Computed values

r2SCAN molecular dynamics predicts that one impact of a neutral 15 eV Ar atom on reconstructed variant of F-bearing amorphous Al2O3 (incident along the normal, aimed at a point 0.1 Å from the middle of the widest gap between the top atoms, trajectory axis 0.39 Å from Al sitting 1.4 Å below the top and 1.55 Å from O sitting 0.9 Å below the top, slab temperature 0 K) (remark: not checked against measurements; one trajectory, not a mean; a learned potential made the glass) has a kinetic energy of the reflected Ar of 1.88 eV, a share of its energy that the reflected Ar keeps of 12.5 %, an exit angle of the reflected Ar (from the normal) of 29 degrees and a scattering angle of the reflected Ar (from its incident direction) of 151 degrees.
r2SCAN molecular dynamics gives one impact of a neutral 25 eV Ar atom on clean (111) surface of aluminum (incident perpendicular to a 0 K slab, targeted 0.1 Å from the uppermost Al atom, undeflected path passing 0.10 Å from a top Al atom and 1.54 Å from one 2.5 Å below the top) (remark: one trajectory, not a mean) a kinetic energy of the reflected Ar of 1.33 eV, a share of its energy that the reflected Ar keeps of 5.3 %, an exit angle of the reflected Ar (from the normal) of 6 degrees and a scattering angle of the reflected Ar (from its incident direction) of 174 degrees.
r2SCAN molecular dynamics gives one impact of a neutral 35 eV Ar atom on unsupported ML h-BN (incident along the normal, on a line that passes 0.71 Å from B at the top and 0.73 Å from N at the top, slab at 0 K) (remark: not checked against measurements; one trajectory, not a mean) a kinetic energy of the reflected Ar of 0.76 eV, a share of its energy that the reflected Ar keeps of 2.2 %, an exit angle of the reflected Ar (from the normal) of 27 degrees and a scattering angle of the reflected Ar (from its incident direction) of 153 degrees.
r2SCAN molecular dynamics predicts that one impact of a neutral 25 eV Ar atom on H-passivated Si(111) (one H per top Si) after 5.2 per nm² of H-to-Cl exchange (normal incidence, aimed 0.1 Å from the highest Si atom, on a line passing 0.10 Å from an H 1.5 Å above the top and 0.10 Å from an Si at the top, slab at 0 K) (remark: not checked against measurements; one trajectory, not a mean) has a kinetic energy of the reflected Ar of 2.17 eV, a share of its energy that the reflected Ar keeps of 8.7 %, a kinetic energy of the H ejected from the front of 4.68 eV, an exit angle of the H ejected from the front (from the normal) of 38 degrees, an exit angle of the reflected Ar (from the normal) of 6 degrees and a scattering angle of the reflected Ar (from its incident direction) of 174 degrees.
r2SCAN molecular dynamics predicts that one impact of a neutral 50 eV Ar atom on two-dimensional WSe2 monolayer (normal incidence, impact line 1.12 Å from a top Se atom and 1.16 Å from a W atom 1.7 Å below the top, slab at 0 K) (remark: not checked against measurements; one trajectory, not a mean) has a kinetic energy of the reflected Ar of 4.71 eV, a share of its energy that the reflected Ar keeps of 9.4 %, an exit angle of the reflected Ar (from the normal) of 20 degrees, a scattering angle of the reflected Ar (from its incident direction) of 160 degrees, a kinetic energy of the Se2 ejected from the front of 1.49 eV and an exit angle of the Se2 ejected from the front (from the normal) of 41 degrees.